First-principles data

When the reaction Mo(cyclo[CCHCHCHCH])(CH2CHCH2)(CO)2* → Mo(CH2CHCH2)(CO)2* + cyclo[CCHCHCHCH]* on Mo(111) is calculated with rev-vdW-DF2 (remark: this method puts whole depositions too far uphill), the reaction energy (each species adsorbed separately) is -0.93 eV. We ran ωB97M-V//r²SCAN+rVV10 on the reaction Cl* + SiHCl3 → H* + SiCl4 on Si(100)-(2×1), with one Cl on each dimer atom (1.18 nm² cell) (remark: not checked against measurements) and found that its reaction energy (from the separated reactants to the adsorbed products) is -0.36 eV, its reaction energy (from the separated reactants to the separated products) is 0.01 eV and its desorption energy of the gaseous product is 0.37 eV. We ran optB88-vdW//rev-vdW-DF2 on Co/Si-terminated CoSi(100): SiI2OC(CH3)(CHC(CH3)(O))* -> SiIOC(CH3)(CHC(CH3)(O))* + I* (remark: not checked against measurements; an adsorbate has partly split; close to its periodic image, so may depend on the cell's size) and found that its reaction energy (each species adsorbed separately) is -0.26 eV. We ran r²SCAN+rVV10//rev-vdW-DF2 on CH2CO(a) → CHCO(a) + H(a) on the Ru(10-11) facet (remark: not checked against measurements) and found that its reaction energy (each species adsorbed separately) is -0.34 eV.